Formula; System; Method; Remark; Result
RuAl(110) with 4.0 F per nm² on its terrace; etch step *RuF3 + *F → RuF4(g) (the Ru is an adatom, and takes F from the terrace), 1.00 nm² slab cell; r2SCAN+rVV10; "not checked against measurements; its electronic state is in doubt; r2SCAN+rVV10's magnetism here may be an artefact"; reverse barrier (from an intermediate) 0.21 eV
Si dangling bond with one Ge, one O and one Si neighbour near the interface of HfO2/SiO2 on (001)-oriented Si0.5Ge0.5 strained to Si; 0.7 Å into the Si0.5Ge0.5 from interface 1, the upper (001) face of Si0.5Ge0.5 against SiO2, total charge 0, reaction: Si-H → H in one of that atom's back bonds; r2SCAN; "one path at one site in one model; the end is hardly a minimum; the same calculation in HSE06 missed its lab check"; "reverse barrier 0.01 eV; reaction energy (final less initial state) 2.10 eV"
α-cristobalite SiO2(101) with 4.9 NH2 per nm²; etch step (*O)3Si(NH2) + HF(g) → (*O)2SiF(NH2) + *OH (HF breaking the Si-O back bond), 1.63 nm² cell; r2SCAN+rVV10; "this method missed its lab check on barriers; a higher saddle may lie on the way; the saddle covers only a later part of the step; the saddle covers only part of the step; the surface is metastable, as it has a lower form"; reverse barrier 0.60 eV
near-interface Si dangling bond backed by three O, SiO2 on Si(110); 4.3 Å into the amorphous SiO2 from interface 2, total charge 0, reaction: Si-H + HCl → Si-Cl + H2; HISS; "one path at one site in one model; not checked against measurements"; reverse barrier 2.71 eV
hydroxylated MgO(111) with 13.1 bridging OH per nm²; reaction OH* + CF3COOH → O2CCF3* + H2O (surface group's replacement), in-plane supercell area 0.91 nm²; r2SCAN+rVV10; "not checked against measurements; a barrierless path may exist; a higher saddle may lie on the way; a lower path may exist; the saddle covers only a later part of the step; the saddle covers only part of the step; the saddle may be that of another motion"; reverse barrier (from an intermediate) 1.12 eV
C dangling bond back-bonded to three Si atoms near the interface of SiO2 on the polar faces of 4H-SiC (model 2); 0.8 Å into the 4H-SiC from interface 2, the C face, (000-1), of 4H-SiC against SiO2, total charge 0, reaction: C• + H2 → C-H + H; HISS; "one path at one site in one model; the same calculation in HSE06 missed its lab check"; reverse barrier 0.34 eV
clean NiO(100) surface; etch step SF4(g) → F (on 1 Ni) + SF3 (on 2 Ni and 1 O), with the surface's Ni-O parted (SF4 breaking its S-F bond), 1.38 nm² slab cell; r2SCAN+rVV10; "not checked against measurements; no Hubbard U; the path starts from an adduct; the saddle covers only a later part of the step; the saddle covers only part of the step"; reverse barrier 0.15 eV
LaF3(0001); ligand transfer F* + B(CH3)3 → CH3* + BF(CH3)2, which hands CH3 to a top La atom (originally bonded to 9 F), 1.33 nm² cell; rev-vdW-DF2//r2SCAN+rVV10; "r2SCAN+rVV10 missed its lab check on barriers; a higher saddle may lie on the way; a lower path may exist; the barrier may be largely the molecule's release from another site; the saddle covers only a later part of the step; the saddle covers only part of the step"; reverse barrier (from the adsorbed products) 0.40 eV
threefold-coordinated Si atom with one dangling bond and three O neighbours, near the interface between SiO2 and Si0.75Ge0.25(110) strained to the Si lattice; 4.3 Å into the amorphous SiO2 from interface 2, total charge 0, reaction: Si-H + HF → Si-F + H2; RPBE; "one path at one site in one model; the products have a lower arrangement; not checked against measurements"; "reverse barrier 2.28 eV; reaction energy (final less initial state) -0.68 eV"
As dangling bond (back-bonded to two Ga and one In) near the Al2O3/In0.5Ga0.5As(110) interface; 1.0 Å into the In0.5Ga0.5As from interface 1, the upper (110) face of In0.5Ga0.5As against Al2O3, total charge 0, reaction: As• + NH3 → As-NH2 + H; HSE06; "one path at one site in one model; the released atom ends up bonded, not free; an end point may not be fully relaxed; more than one step, with one saddle converged; not checked against measurements"; reverse barrier 0.87 eV
unsaturated bond on a Ga atom bonded to three As atoms, close to the interface of HfO2 on GaAs(110); 1.0 Å into the GaAs from interface 1, the upper (110) face of GaAs against HfO2, total charge 0, reaction: Ga• + H2O → Ga-OH + H; r2SCAN; "one path at one site in one model; the released atom ends up bonded, not free; may include a change elsewhere in the stack; not checked against measurements"; reverse barrier 1.15 eV
hydroxylated bixbyite Y2O3(111), OH_br density = 3.1 nm⁻² (br = bridging); reaction OH* + MeSO3H → O3SMe* + H2O (surface group's replacement), in-plane supercell area 1.94 nm²; HSE06-D3(BJ)//r2SCAN+rVV10; "not checked against measurements; a barrierless path may exist; a higher saddle may lie on the way; a lower path may exist; the product isn't quite the equation's; the saddle covers only a later part of the step; the saddle covers only part of the step; the saddle may be that of another motion"; reverse barrier (from the adsorbed products) 0.79 eV
H-terminated 4H-SiC(0001) with bilayer steps; "reaction SiH4(g) + H* → SiH3* + H2(g) (exchange with a surface group; the molecule's Si atom gives one of its own H atoms to the leaving group, and takes the surface's) at a surface C atom at a step's edge, in-plane supercell area 2.62 nm²"; rev-vdW-DF2//r2SCAN+rVV10; "not checked against measurements; a higher saddle may lie on the way; the saddle covers only a later part of the step; the saddle covers only part of the step"; reverse barrier (from the adsorbed products) 2.53 eV
Ge(111), with one Br on each top Ge atom; "etch step (*Ge)2GeBr2 + H2O(g) → (*Ge)GeBr2(OH) + *GeH (H2O breaking the Ge-Ge back bond; once the site has reacted with 1 Br2), 1.25 nm² cell"; r2SCAN+rVV10; "this method missed its lab check on barriers; a barrierless path may exist; a higher saddle may lie on the way; an adsorbed atom starts beneath the surface; includes the strain of a crowded layer; other bonds change too; the saddle covers only a later part of the step; the saddle covers only part of the step"; reverse barrier 1.03 eV
hydroxylated rutile SnO2 (110) surface with terminal and bridging OH densities of 4.7 and 4.7 nm⁻² respectively; "reaction O-H* + O-SnMe(NMe2)2* → (O)2SnMe(NMe2)* + HNMe2 (later ligand exchange; following O-H* + SnMe(NMe2)3 → O-SnMe(NMe2)2* + HNMe2; the grafted Sn is bonded to one O and one OH of the surface), in-plane supercell area 1.29 nm²"; RPBE//r2SCAN+rVV10; "r2SCAN+rVV10 missed its lab check on barriers; other bonds change too; sensitive to the slab's thickness"; "reverse barrier (from the adsorbed products) 0.53 eV; overall barrier (largest rise from any state to a later one, desorption included) 0.32 eV"
β-Si3N4(0001) facet functionalized with F at 6.0/nm² and NH at 6.0/nm²; etch step (*N)2(*NH)SiF + Cl(g) → (*N)2SiClF + *NH• (Cl• breaking the Si-N back bond (to *NH), from the Si side), 1.50 nm² slab cell; HSE06-D3(BJ)//r2SCAN+rVV10 with a ωB97M-V cluster correction; "r2SCAN+rVV10 missed its lab check on barriers; a higher saddle may lie on the way; a lower path may exist; any barrier to the etchant's arrival is left out; other bonds change too; semilocal DFT tends to lower or remove radicals' barriers; the saddle covers only a later part of the step; the saddle covers only part of the step; the saddle may be that of another motion"; reverse barrier 0.50 eV
bare AlN(10-10); "etch step *AlBr + HBr(g) → *AlBr-Br + H (on 1 N), where Br is shared with Al (HBr splitting its H-Br bond; once the site has reacted with 1 HBr), 0.93 nm² cell"; rev-vdW-DF2//r2SCAN+rVV10; "not checked against measurements; a barrierless path may exist; the molecule first splits at other atoms; the product isn't quite the equation's"; reverse barrier (from an intermediate) 2.40 eV
O vacancy near the interface of HfO2/SiO2 on Si(110); 0.5 Å into the amorphous SiO2 from interface 1, the upper (110) face of Si against SiO2, total charge +1, reaction: among the atoms of Si-H-Si, a step that breaks Si-H and forms Si-Si and O-H; HISS; "one path at one site in one model; a more direct path may be much lower; more than one step, with one saddle converged; the products have a lower arrangement; not checked against measurements"; reverse barrier 1.38 eV
an O vacancy near the interface of orthorhombic Hf0.5Zr0.5O2(100) on amorphous SiO2; 1.8 Å into the amorphous SiO2 from interface 1, total charge 0, reaction: Si-Si + HF → Si-F + H-Si; HSE06; "one path at one site in one model; an end point may not be fully relaxed; may include a change elsewhere in the stack; the path dips below its end; the products have a lower arrangement; not checked against measurements"; "reverse barrier 1.82 eV; reaction energy (final less initial state) -0.09 eV"
diamond(100)-(2×1), with one H on each dimer atom; etch step (*C)2(*CH)CH + NF2(g) → (*C)2(*CH)C• + NHF2(g) (NF2• taking H), 1.01 nm² cell; r2SCAN+rVV10; "this method missed its lab check on barriers; semilocal DFT tends to lower or remove radicals' barriers; the product is barely a minimum"; reverse barrier (from the adsorbed products) 0.00 eV
Ta(110) bearing 0.8 terrace F per nm²; etch step *TaF + *F → TaF2(g) (the Ta is an adatom, and takes F from the terrace), 1.23 nm² slab cell; RPBE//r2SCAN+rVV10; "not checked against measurements; a higher saddle may lie on the way"; reverse barrier (from the adsorbed products) 0.99 eV
bare tetragonal W2N(001), of the β-Mo2N type; "etch step *NH + HCl(g) → Cl (on 2 W) + *NH-H (HCl splitting its H-Cl bond; once the site has reacted with 1 HCl), 1.46 nm² cell"; r2SCAN+rVV10; "not checked against measurements; a barrierless path may exist; a higher saddle may lie on the way; a lower path may exist; the product is barely a minimum; the reference surface relaxed to a lower form; the saddle covers only a later part of the step; the saddle covers only part of the step; the surface is metastable, as it has a lower form"; reverse barrier 0.02 eV
mono-Cl-terminated Si(100)-(2×1) (one Cl bonded to each dimer atom); "etch step (*Ge)2(*SiCl)SiCl + Cl(g) → (*Ge)(*SiCl)SiCl2 + *Ge• (Cl• breaking the Si-Ge back bond, from the Si side; Ge in place of two of the site's Si neighbours), 1.18 nm² slab cell"; rev-vdW-DF2//r2SCAN+rVV10; "r2SCAN+rVV10 missed its lab check on barriers; its electronic state is in doubt; semilocal DFT tends to lower or remove radicals' barriers; the saddle covers only part of the step; the saddle may be that of another motion"; reverse barrier (from an intermediate) 1.26 eV
hydroxylated β-Ga2O3(010), with 5.8 terminal OH and 5.8 bridging OH per nm²; etch step *Ga + *OH + HI(g) → *Ga-I + H2O(g) (HI turning OH into H2O), 1.37 nm² cell; HSE06-D3(BJ)//r2SCAN+rVV10; "not checked against measurements; a barrierless path may exist; a higher saddle may lie on the way; the saddle covers only a later part of the step; the saddle covers only part of the step"; reverse barrier (from the adsorbed products) 0.39 eV
threefold-coordinated N with a dangling bond (bonded to two Al and one Ga) near SiO2/Al0.25Ga0.75N interfaces on polar Al0.25Ga0.75N faces; 0.8 Å into the Al0.25Ga0.75N from interface 2, the N face, (000-1), of Al0.25Ga0.75N against SiO2, total charge 0, reaction: N-H → bare N + H on a nearby anion; RPBE; "one path at one site in one model; the end is hardly a minimum; no saddle lies above both ends; not checked against measurements"; reverse barrier 0.00 eV
uncovered Au(111) surface; reaction MoO2Cl2 → MoO2Cl* + Cl* (dissociative adsorption), in-plane supercell area 1.16 nm²; r2SCAN+rVV10; "this method missed its lab check on barriers; a higher saddle may lie on the way; the saddle covers only a later part of the step; the saddle covers only part of the step"; reverse barrier 0.08 eV
an O vacancy near the interface of orthorhombic Hf0.5Zr0.5O2(100) on amorphous Al2O3; 1.3 Å into the amorphous Al2O3 from interface 1, total charge 0, reaction: the O vacancy + H2 → 2 H on its cations; RPBE; "one path at one site in one model; the H2 is bound to the site; not checked against measurements"; reverse barrier 2.04 eV
near-interface Si dangling bond with three Si back-bonds at Al2O3/Si(001); 0.9 Å into the Si from interface 1, the upper (001) face of Si against Al2O3, total charge 0, reaction: Si-H + NH3 → Si-NH2 + H2; HISS; "one path at one site in one model; an end point may not be fully relaxed; more than one step, with one saddle converged; not checked against measurements"; reverse barrier 1.64 eV
an In dangling bond (backed by two As and one O) near the interface of Al2O3 on In-terminated InAs(001); 0.7 Å into the InAs from interface 2, the lower cation-terminated (001) face of InAs against Al2O3, total charge +1, reaction: In-H → bare In + H in a nearby bond; r2SCAN; "one path at one site in one model; may include a change elsewhere in the stack; not checked against measurements"; reverse barrier 1.04 eV
a-InGaZnO4 surface, no adsorbates; "etch step *In + *OH + HCl(g) → *In-Cl + H2O(g) (HCl turning OH into H2O, with its Cl going to In; once the site has reacted with 1 HCl), 1.16 nm² slab cell"; RPBE//r2SCAN+rVV10; "not checked against measurements; one patch of a glass that a learned potential made; other bonds change too; the path doesn't form the gaseous product; the reference surface relaxed to a lower form"; reverse barrier (from the adsorbed products) 1.27 eV
ScF3(100), fivefold site; "ligand transfer F* + BCl3 → Cl* + BFCl2, which hands Cl to a top Sc atom (originally bonded to 5 F; already with 2 Cl in place of as many F), 1.62 nm² slab cell"; rev-vdW-DF2//r2SCAN+rVV10; "r2SCAN+rVV10 missed its lab check on barriers; a higher saddle may lie on the way; other bonds change too; the saddle covers only a later part of the step; the saddle covers only part of the step"; reverse barrier (from the adsorbed products) 0.81 eV
near-interfacial oxygen vacancy in the GeO2/Ge(001) system; 1.9 Å into the amorphous GeO2 from interface 1, total charge 0, reaction: Ge-Ge + HF → Ge-F + H-Ge; HSE06; "one path at one site in one model; the products have a lower arrangement; not checked against measurements"; "reverse barrier 1.38 eV; reaction energy (final less initial state) 0.50 eV"